crystal	space group	system	method	result
O7SnV2	Pa-3	-	r2SCAN meta-GGA	density 3.27 g/cm^3; decomposition energy ΔEd (compound minus competing phases) 0 meV atom⁻¹; E_coh per atom 5.54 eV per atom
I2SnSr3	C2/m	-	the study of doping limits (r2SCAN+rVV10, against HSE06's band edges)	p-type doping limit relative to the valence band maximum -0.18 eV; n-type doping limit (E_CBM − EF) -0.45 eV
SSeSn	R3m	-	HSE06+D3	formation enthalpy -0.46 eV per atom
AgCsPo3Th	Cmmm	-	HSE06 hybrid DFT	computed min. direct gap 1.48 eV; computed Eg (with SOC) 0.89 eV
InGa4N5	P3m1	-	r2SCAN meta-GGA	bulk modulus B 180 GPa
As2NiPrRh(112) slab	P4/nmm	-	RPBE	RPBE-calculated oxygen adsorption energy ΔE_O* 0.49 eV; RPBE-calculated adsorption energy E_ads for CO -1.34 eV; DFT-RPBE adsorption energy of atomic oxygen minus that of CO 1.84 eV
CuF48Sn7Ti8	P4/m	-	HSE06 hybrid DFT	computed bandgap energy 1.56 eV
Cu3Hf2NaO6(110) slab	C2/m	-	r2SCAN meta-GGA	E_surf 0.88 J/m^2
CsHf2InO12Rb3SbZr	P1	-	GGA-PBEsol	bulk modulus B 66 GPa
TlZr(010) slab	Cmcm	slab: large	r2SCAN meta-GGA	adsorption energy E_ads of F at the r2SCAN level -1.43 eV
HfMg2S4	Cmmm	-	r2SCAN+rVV10	computed bandgap energy 1.85 eV
ReSb5O12(SO4)4	P-1	-	r2SCAN meta-GGA	modulus of rigidity (G) 38 GPa; E 82 GPa
VAuB	Cmcm	-	r2SCAN meta-GGA	density 12.05 g/cm^3; decomposition energy ΔEd (compound minus competing phases) 173 meV atom⁻¹; E_coh per atom 5.17 eV per atom; total DOS at the Fermi energy 0.35 per eV per atom
S3SnTa	P1	-	r2SCAN+rVV10	density 5.83 g/cm^3; decomposition energy ΔEd (compound minus competing phases) 30 meV atom⁻¹; E_coh per atom 5.12 eV per atom; total DOS at the Fermi energy 0.36 per eV per atom
As3BiO6	P4332	-	r2SCAN+rVV10	volume per atom 16.2 Å^3/atom
Ga3Al4SbAs4P2	Imm2	-	r2SCAN meta-GGA	modulus of rigidity (G) 46 GPa; E 114 GPa
Be4HgTe5	I-4	-	r2SCAN+rVV10	volume per atom 24.4 Å^3/atom
KNi2Si2	I4/mmm	-	r2SCAN meta-GGA	formation enthalpy -0.17 eV per atom
Al5Cu2Ni3	R-3m	-	r2SCAN meta-GGA	magnetic moment per atom 0.00 μB per atom
Ru8Al3Ge4Si3	R-3m	-	r2SCAN meta-GGA	density 8.25 g/cm^3; decomposition energy ΔEd (compound minus competing phases) 175 meV atom⁻¹; E_coh per atom 5.46 eV per atom; total DOS at the Fermi energy 0.57 per eV per atom
PbHg10TcTe4S8	P1	-	r2SCAN+rVV10	highest magnetic moment on any atom 2.95 μB; magnetisation μ0M 0.00 T; energy advantage of parallel spin alignment over the best alternative arrangement -41 meV per magnetic atom
neodymium(III) hydroxide (Nd(OH)3)	P63/m	-	r2SCAN meta-GGA	bulk modulus B 72 GPa
Hf15SiTaTi47	Pm	-	r2SCAN meta-GGA	density 7.24 g/cm^3; decomposition energy ΔEd (compound minus competing phases) 64 meV atom⁻¹; E_coh per atom 5.11 eV per atom; total DOS at the Fermi energy 0.94 per eV per atom
AsI3Sr3	I4132	Sr-site Rb	the study of a defect (r2SCAN, along one configuration coordinate)	acceptor emission bandwidth at RT 0.34 eV; defect Huang-Rhys factor S 23.0